compound  case  functional  remark  result
wz-AlN:Zn,Zr with 8.33% Zn and 8.33% Zr as percentages of all cation sites  (0001) film at -3% biaxial strain, one quasi-random Al40Zn4Zr4N48 cell, single domain  r²SCAN+rVV10  -  clamped-ion piezoelectric constant e33 -0.70 C/m²; internal-strain part of the piezoelectric constant e33 1.93 C/m²; clamped-ion elastic constant C33 497 GPa
polar orthorhombic (Pca21) HfO2  (011) film at -2% biaxial strain, single domain, axis 1 the long one and 3 along the polarization as counted from fluorite  r²SCAN+rVV10  -  clamped-ion piezoelectric constant e33 0.64 C/m²; internal-strain part of the piezoelectric constant e33 -2.09 C/m²; clamped-ion elastic constant C33 479 GPa
polar orthorhombic (Pca21) ZrO2 with Sr on 3.12% of the cation sites and compensating vacancies on 1.56% of the O sites  (001) film at 0% biaxial strain, one quasi-random Zr31SrO63 cell, single domain, axis 1 the long one and 3 along the polarization as counted from fluorite  r²SCAN+rVV10  -  clamped-ion piezoelectric constant e33 0.61 C/m²; internal-strain part of the piezoelectric constant e33 -2.21 C/m²; clamped-ion elastic constant C33 411 GPa
polar orthorhombic (Pca21) Hf0.5Zr0.5O2 with Y on 12.5% of the cation sites and compensating vacancies on 3.12% of the O sites  (001) film at 0% biaxial strain, one quasi-random Hf14Zr14Y4O62 cell, single domain, axis 1 the long one and 3 along the polarization as counted from fluorite  r²SCAN+rVV10  -  clamped-ion piezoelectric constant e33 0.50 C/m²; internal-strain part of the piezoelectric constant e33 -1.26 C/m²; clamped-ion elastic constant C33 423 GPa
yttrium-doped HfO2 in the polar Pca2_1 phase, Y on 6.25% of cation sites with compensating V_O on 1.56% of O sites  (001) film at -3% biaxial strain, one quasi-random Hf30Y2O63 cell, single domain, axis 1 the long one and 3 along the polarization as counted from fluorite  r²SCAN+rVV10  functionals disagree widely  clamped-ion piezoelectric constant e33 0.64 C/m²; internal-strain part of the piezoelectric constant e33 -1.22 C/m²
yttrium-doped ZrO2 in the polar Pca2_1 phase, Y on 12.5% of cation sites with compensating V_O on 3.12% of O sites  (001) film at +2% biaxial strain, one quasi-random Zr28Y4O62 cell, single domain, axis 1 the long one and 3 along the polarization as counted from fluorite  r²SCAN+rVV10  a more distorted form of the stress-free polar phase is lower  clamped-ion piezoelectric constant e33 0.50 C/m²; internal-strain part of the piezoelectric constant e33 -2.22 C/m²; clamped-ion elastic constant C33 389 GPa
polar orthorhombic (Pca21) ZrO2 with Dy on 18.8% of the cation sites and compensating vacancies on 4.69% of the O sites  stress-free, one quasi-random Zr26Dy6O61 cell, single domain, axis 1 the long one and 3 along the polarization as counted from fluorite  r²SCAN+rVV10  the polar phase is strongly distorted; a more distorted form of the stress-free polar phase is lower  clamped-ion piezoelectric constant e33 0.42 C/m²; internal-strain part of the piezoelectric constant e33 -0.63 C/m²; clamped-ion elastic constant C33 419 GPa
Pca2₁ HfO2 with Al on 6.25% and Nb on 6.25% of the cation sites  (001) film at -2% biaxial strain, one quasi-random Hf28Al2Nb2O64 cell, single domain, axis 1 the long one and 3 along the polarization as counted from fluorite  r²SCAN+rVV10  -  clamped-ion piezoelectric constant e33 0.62 C/m²; internal-strain part of the piezoelectric constant e33 -1.41 C/m²; clamped-ion elastic constant C33 470 GPa
polar orthorhombic (Pca21) ZrO2 with Ce on 12.5% of the cation sites  (001) film at 0% biaxial strain, one quasi-random Zr28Ce4O64 cell, single domain, axis 1 the long one and 3 along the polarization as counted from fluorite  r²SCAN+rVV10  -  clamped-ion piezoelectric constant e33 0.65 C/m²; internal-strain part of the piezoelectric constant e33 -2.47 C/m²; clamped-ion elastic constant C33 412 GPa
wz-AlN with a cation-site Lu concentration of 33.3%  (0001) film at +3% biaxial strain, one quasi-random Al32Lu16N48 cell, single domain  r²SCAN+rVV10  -  clamped-ion piezoelectric constant e33 -0.28 C/m²; internal-strain part of the piezoelectric constant e33 3.20 C/m²; clamped-ion elastic constant C33 341 GPa
wurtzite GaN with Fe on 25% of the cation sites  stress-free, one quasi-random Ga36Fe12N48 cell, single domain  r²SCAN+rVV10  the gap is narrow, which makes responses unsure; an electronic state is unsure  clamped-ion piezoelectric constant e33 -1.06 C/m²; internal-strain part of the piezoelectric constant e33 1.86 C/m²; clamped-ion elastic constant C33 431 GPa
yttrium-doped Hf0.5Zr0.5O2 in the polar Pca2_1 phase, Y on 6.25% of cation sites with compensating V_O on 1.56% of O sites  (001) film at +2% biaxial strain, one quasi-random Hf15Zr15Y2O63 cell, single domain, axis 1 the long one and 3 along the polarization as counted from fluorite  r²SCAN+rVV10  -  clamped-ion piezoelectric constant e33 0.55 C/m²; internal-strain part of the piezoelectric constant e33 -2.54 C/m²; clamped-ion elastic constant C33 410 GPa